compound	space group	theory	remark	result
GaUI4	C2/m	r2SCAN+rVV10	-	ΔE$_f$ -0.88 eV/atom
Au$_5$Rh$_2$La$_4$	#10	DFT-r2SCAN	metallic, and in good metals electrons carry most of the heat	ratio of bulk to shear moduli (K/G) 3.04; speed of sound (longitudinal) 2.95 km/s; shear wave velocity 1.41 km/s; average speed of sound 1.59 km/s; Debye temp. 163 K; minimum lattice thermal conductivity κ$_{min}$ 0.38 W/m·K
AlAg$_3$Se$_3$	#14	DFT-HSE06	-	calculated smallest valence-to-conduction band separation at the same k-point 1.96 eV; calculated E$_{gap}$ with SO coupling 1.74 eV
Rb2EuCdBi2	P-4m2	DFT-HSE06	-	calculated smallest valence-to-conduction band separation at the same k-point 0.75 eV
Re$_3$CsS$_4$Br$_2$	#14	r2SCAN+rVV10 shifted to the HSE06 gap	-	direct-transition absorption onset at α = 1 × 10⁴ cm⁻¹ 2.81 eV; calculated absorption threshold measured from the band-gap energy 0.18 eV; direct-transition absorption onset at α = 10 × 10⁴ cm⁻¹ 2.88 eV; direct absorption coefficient at 589 nm 0.00 per μm; photovoltaic efficiency limit of a 0.5 μm film from direct optical transitions 6.6 %
SrGe$_3$Se$_4$	#6	r2SCAN+rVV10	-	hole effective mass along [100] 0.32 m0; effective hole mass parallel to b 0.65 m0; c-axis hole effective mass 1.5 m0
Rb$_3$KSe$_2$O$_6$	#164	DFT-r2SCAN	-	energy separation between the two highest valence bands 0.02 eV
Pb$_2$Sb$_2$Te$_5$	#164	r2SCAN+rVV10 shifted to the HSE06 gap	-	long-wavelength index of refraction 5.47; clamped-ion dielectric permittivity ε(∞) 29.9; 589 nm refractive index 6.19; Δn (long-wavelength limit) 0.183; birefringence at 589 nm 2.047; direct-transition absorption onset at α = 1 × 10⁴ cm⁻¹ 0.92 eV
C$_{10}$H$_8$B$_2$N$_4$F$_4$	#12	DFT-HSE06	-	calculated smallest valence-to-conduction band separation at the same k-point 2.23 eV; calculated E$_{gap}$ with SO coupling 2.23 eV
CuVSb	#139	r2SCAN with spin–orbit coupling	-	MAE/V 0.23 MJ/m³; magnetocrystalline anisotropy (MCA) 0.072 meV per magnetic atom
Ti2Cu3Al3	Pmmm	DFT-r2SCAN	-	interband ε$_2$ at 3 eV 12; interband ε$_2$ at 5 eV 12
TiV14Cr	Cmmm	DFT-r2SCAN	-	magnetic moment 0.15 μB/atom
In$_6$RhGe$_2$	#189	DFT-r2SCAN	-	occupation n_4s per Ge atom 1.4; Ge 4s-band center vs. E$_F$ (occupied states) -8.06 eV; occupation n_4p per Ge atom 2.8; Ge 4p-band center vs. E$_F$ (occupied states) -3.06 eV
Hf4SiC2P	P-6m2	DFT-r2SCAN	-	interband ε$_2$ at 3 eV 12; interband ε$_2$ at 5 eV 8.3
K2PtH4	P42/mnm	r2SCAN shifted to the HSE06 gap	-	direct-transition absorption onset at α = 1 × 10⁴ cm⁻¹ 4.48 eV; calculated absorption threshold measured from the band-gap energy 0.04 eV; direct-transition absorption onset at α = 10 × 10⁴ cm⁻¹ 4.58 eV; direct absorption coefficient at 589 nm 0.00 per μm; photovoltaic efficiency limit of a 0.5 μm film from direct optical transitions 0.0 %
Ba3Er2Cu2PtO10	C2/m	DFT-r2SCAN	-	ratio of bulk to shear moduli (K/G) 2.09; speed of sound (longitudinal) 4.97 km/s; shear wave velocity 2.68 km/s; average speed of sound 3.00 km/s; Debye temp. 369 K; minimum lattice thermal conductivity κ$_{min}$ 0.98 W/m·K
FrRbBr2	R-3m	r2SCAN+rVV10	-	volume per atom 44.8 Å3/atom
Hf3Fe2Ir	P4/mmm	DFT-r2SCAN	-	d$_{NN}$(Hf–Fe) 2.70 Å; d$_{NN}$(Hf–Ir) 2.82 Å
Li7Ba2	R-3m	DFT-r2SCAN	-	CIE 1976 lightness 90; CIE a* 1; b* (CIELAB color) 4; C*$_{ab}$ 4
La5SbP4	C2/m	DFT-HSE06	-	calculated VBM–CBM gap 0.00 eV
AlCu$_2$Ni$_6$Ca$_3$	#166	DFT-r2SCAN	-	plasma frequency ω$_p$ 2.91 eV; r.m.s. Fermi speed 2.97 ×10⁵ m/s; ρ·λ 18.0 ×10⁻¹⁶ Ω m²; lowest free-carrier plasma energy 2.67 eV; maximum plasma frequency 3.34 eV; ρ × λ (best axis) 14.6 ×10⁻¹⁶ Ω m²
PdAg$_2$Br$_8$	#12	DFT-HSE06	-	calculated VBM–CBM gap 1.30 eV
MoErC$_2$	#62	DFT-r2SCAN	-	bulk modulus B 213 GPa
InMgSb	#62	r2SCAN+rVV10	-	ratio of bulk to shear moduli (K/G) 1.78; speed of sound (longitudinal) 3.50 km/s; shear wave velocity 1.98 km/s; average speed of sound 2.20 km/s; Debye temp. 217 K; minimum lattice thermal conductivity κ$_{min}$ 0.45 W/m·K
CaAt2	P-3m1	r2SCAN+rVV10	-	ΔE$_f$ -1.58 eV/atom
PaGeSe$_3$	#26	r2SCAN+rVV10	-	in-plane conduction-band effective mass 2.0 m0; m*$_{DOS}$ (electrons) 5.2 m0; conduction band effective density of states N$_c$ at 300 K 3e+20 per cm³; separation between the lowest conduction band and the next one of the same spin 0.00 eV; valence-band hole effective mass 1.2 m0; in-plane hole effective mass m*$_h$,∥ 0.89 m0
orthorhombic NbAgO$_3$	#57	DFT-r2SCAN	-	ΔE$_f$ -2.08 eV/atom
MnAsO4	Pnc2	DFT-HSE06	-	calculated smallest valence-to-conduction band separation at the same k-point 2.07 eV
CaMgCu2Si2	P-3m1	DFT-r2SCAN	metallic, and in good metals electrons carry most of the heat	ratio of bulk to shear moduli (K/G) 1.45; speed of sound (longitudinal) 6.19 km/s; shear wave velocity 3.71 km/s; average speed of sound 4.11 km/s; Debye temp. 475 K; minimum lattice thermal conductivity κ$_{min}$ 1.1 W/m·K
IrNaK$_2$H$_6$	#225	r2SCAN shifted to the HSE06 gap	-	long-wavelength index of refraction 1.83; clamped-ion dielectric permittivity ε(∞) 3.35; 589 nm refractive index 1.87; Abbe coefficient 27; direct-transition absorption onset at α = 1 × 10⁴ cm⁻¹ 5.09 eV; calculated absorption threshold measured from the band-gap energy 1.21 eV
Y6IrSe5	C2/m	DFT-r2SCAN	-	total DOS at the Fermi energy calculated with SOC 0.58 per eV per atom
GaCo$_3$Sc$_4$	#123	DFT-r2SCAN	-	volume per atom 16.6 Å3/atom